First-principles data

According to r²SCAN+U, WYBa2O6 (space group P42/m) has a net spin moment of 0.1 μB/atom. At the r²SCAN+U level, NpLi2NaBr8 (space group P-1) shows a net spin moment of 0.0 μB/atom. According to r²SCAN, CaMn6AlGe5 (space group Cm) has a net spin moment of 0.0 μB/atom. At the r²SCAN level, Pd3Rh2 (space group R-3m) shows a net spin moment of 0.1 μB/atom.